amorphous SiO2 with a monoclinic HfO2(001) overlayer, Hf atom (bonded to 6 O at 2.04 to 2.17 Å; 2.1 Å from the defect's centre; 1.6 Å into the monoclinic HfO2 from the interface) at an O vacancy (charge +2; 0.7 Å into the monoclinic HfO2 from the interface) in a stack by r2SCAN ΔSCF on HSE06 geometries (remark: atoms' shifts narrowly missed their lab check; one small model of the interface; the frozen core made Hf's shifts 21% too large in test molecules) → core-level Hf 4f binding-energy shift (relative to the mean line inside the monoclinic HfO2 without the defect) 1.06 eV